Calculated properties

rhombohedral MgHgO₂ (R-3m), substitutional Cu on the Mg site, 1 in 13
functional: HSE06 hybrid DFT
theoretical E_gap (HOMO-LUMO): 2.293 eV
net μ_spin per cell: 1 Bohr magnetons
maximum spin magnetic moment on a single atom: 0.793 Bohr magnetons

tetragonal RbNaMg₂Bi₂ (P4mm)
functional: DFT (PBEsol)
polycrystalline shear modulus in the Voigt-Reuss-Hill approximation: 9.86 GPa
E_Hill: 24.79 GPa
single-crystal elastic constant C11: 50.60 GPa
single-crystal elastic constant C12: 6.12 GPa
single-crystal elastic constant C13: 10.64 GPa
single-crystal elastic constant C33: 16.23 GPa

TiSn2S2Se4 (P-3m1), Cl substituting for Se (next to 3 Ti), 1 in 16
functional: TASK
remark: doubtful
net μ_spin per cell: 1 Bohr magnetons

triclinic TaW₂MoS₈ (P1), neutral S vacancy defect (site 6 of 8), 24-atom cell
functional: r2SCAN+D3(BJ)
average nearest-neighbor outward relaxation at the defect site: -0.096 Å
maximum host-atom displacement: 0.116 Å

monoclinic LaYNi₂Ge₄ (C2), substitutional As on the Ge site (site 1 of 4), 1 in 16
functional: PET-OMat-S (machine-learned potential)
substitution energy E_sub: -0.17 eV

monoclinic CsCuAs (C2/m)
functional: SevenNet-0 (machine-learned potential)
incompressibility: 16 GPa

tetragonal Pt₅Zn₄Ga (P4/mmm)
functional: rev-vdW-DF2
electronic density of states near the Fermi level (within about 0.2 eV): 0.234 states/eV per atom

trigonal SrLa₂ (10-11) surface (P-3m1), 12.4 Å film
functional: r2SCAN meta-GGA
vacuum work function: 2.66 eV

Ga3NPSb (P3m1)
functional: r2SCAN meta-GGA
V/N: 19.8 Å³ per atom

tetragonal Hf₄CuZn (110) surface (P4/mmm), 6.7 Å film
functional: MACE-MPA-0 (machine-learned potential)
surface energy γ: 1.75 J/m2

full-Heusler FeCo₂Ga, substitutional Cr on the Fe site, 12.5% Cr
functional: PBEsol+DMFT
largest long-lived d-shell local moment in the paramagnetic state: 2.566 Bohr magnetons
maximum instantaneous local moment of a d shell: 3.020 Bohr magnetons

TlI3 (Pnma), (010) surface, 15.5 Å film
functional: SOGGA
remark: doubtful: it includes the strain energy of another functional's geometry
surface energy γ: 0.07 J/m2

monoclinic Pb₂Hf₅ZrO₁₄ (Pm)
functional: LAK
remark: doubtful: it includes the strain energy of another functional's geometry
ΔE_mix vs. P21/m PbZr₃O₇ and P21/m PbHf₃O₇: -0.282 meV per atom

tetragonal Nb₂Ni (I4/mcm), substitutional Mo on the Nb site, 1 in 16
functional: r2SCAN meta-GGA
lattice parameter a: 6.188 Å
cell length c: 4.847 Å
mean dopant-site bond length (CN = 15): 2.970 Å
ΔV/V (per-atom volumes): -0.699 %

rhombohedral Li₂AgBiCl₆ (R3), neutral Cl vacancy defect (site 1 of 2), 30-atom cell
functional: r2SCAN meta-GGA
net μ_spin per cell: 1 Bohr magnetons
maximum spin magnetic moment on a single atom: 0.360 Bohr magnetons

orthorhombic Mo₃Ag (Cmmm)
functional: EAM (force field)
V/N: 16.3 Å³ per atom

Pd3Ni4Ge4 (Imm2), Si substituting for Ge (9-fold site), 1 in 12
functional: HSE06 hybrid DFT
substitution energy E_sub: -0.54 eV

CrSi2-type tantalum digermanide
functional: r2SCAN meta-GGA
lattice parameter a: 4.971 Å
cell length c: 6.741 Å
crystallographic density D_x: 11.26 g/cm^3
average distance from each atom to its closest neighbor: 2.659 Å
shortest interatomic distance: 2.652 Å
experiment: a = 4.958, c = 6.751 Å (CrSi2 type), density 11.28 g/cm³ (CrSi2 type, pycnometric)

CuAl2-type iron digermanide, substitutional Rh on the Ge site, 1 in 16
functional: r2SCAN+rVV10
electronic density of states near the Fermi level (within about 0.4 eV): 0.470 states/eV per atom
spin polarisation in the vicinity of the Fermi level: -19.01 %
net μ_spin per cell: 14.99 Bohr magnetons
maximum spin magnetic moment on a single atom: 2.237 Bohr magnetons

hexagonal columbium (Nb) (P6₃/mmc), substitutional Mo (16-fold site), 1 in 36
functional: SevenNet-l3i5 (machine-learned potential)
substitution energy E_sub: 0.56 eV

orthorhombic CZSiS (Cu₂ZnSiS₄) (Pmn2₁), substitutional Bi on the Zn site, 1 in 4
functional: DFT-LDA
net μ_spin per cell: 1 Bohr magnetons
maximum spin magnetic moment on a single atom: 0.483 Bohr magnetons

orthorhombic Pb₅S₃Se₂ (Fmmm)
functional: DSH+SOC
theoretical E_gap (HOMO-LUMO): 0.200 eV

WMn2Si (Fm-3m)
functional: HSE06 hybrid DFT
remark: doubtful: it includes the strain energy of another functional's geometry
enthalpy of formation: 0.43 eV/atom

monoclinic Bi₅As₃Te₆ (Pm)
functional: DFT (PBEsol)
Bi–neighbour distance averaged over the 3 closest atoms: 3.004 Å
As–neighbour distance averaged over the 3 closest atoms: 2.840 Å

palmierite-type Ba₃Nb₂O₈ (R-3m), substitutional Cs on the Ba site (4-fold site), 1 in 6
functional: DFT-LDA
remark: doubtful: it includes the strain energy of another functional's geometry
substitution energy E_sub: 5.43 eV

monoclinic BaSnNb₂O₈ (C2/m)
functional: MACE-MPA-0 (machine-learned potential)
min. optical phonon freq. at Γ (imag. as negative): 36.40 cm^-1

TaS2 (R-3m), O substituting for S, 5.56% O
functional: r2SCAN+D3(BJ)
remark: doubtful: a reported test of magnetic order or of stability may not show what is said of it
electronic density of states near the Fermi level (within about 0.4 eV): 0.356 states/eV per atom

trigonal Ta₄Nb₂C₃ (P3m1), neutral Nb vacancy defect (site 2 of 2), 36-atom cell
functional: PBEsol+DMFT
largest long-lived d-shell local moment in the paramagnetic state: 0.061 Bohr magnetons
maximum instantaneous local moment of a d shell: 1.681 Bohr magnetons

monoclinic Au₃Cu₂ (001) surface (C2/m), 4.5 Å film
functional: DFT (PBEsol)
surface energy γ: 1.41 J/m2
experiment: Cu0.4Au0.6 (alloy): mean surface energy 0.91 J/m² (1123 K)

tetragonal MnNi₃ (I4/mmm)
functional: DFT (PBEsol)
net magnetization: 1.10 Bohr magnetons per atom
experiment: MnNi3 (Cu3Au(L1_2) type, ordered, Pm-3m): saturation moment per atom 1.1 μB (extrapolated to 0 K, highest reported value)

cubic TiNb (110) surface (Pm-3m), 4.6 Å film
functional: HSE06 hybrid DFT
vacuum work function: 4.44 eV

monoclinic HfS₂Br₂ (C2/m), two-dimensional crystal, 1 layer
functional: HSE06+D3
ionization energy: 6.75 eV